Simulation summary

OH-terminated m-ZrO2(-111) (4.5 bridging OH nm⁻²), Cl atom (in Cl4Ta; bonded to Ta, and to Zr of the surface; accepting an H bond from O; Cl-Ta 2.47 Å, Cl-surface Zr 2.68 Å) of the adsorbed product of the step O-H* + TaCl5 → O-TaCl4* + HCl, adsorbate coverage of 0.75 per nm²
functional: r2SCAN+rVV10
remark: the product may have lower forms
H-to-acceptor distance in the hydrogen bond received from oxygen: 2.58 Å
vertical position with respect to the top non-H surface atom prior to adsorption: 1.0 Å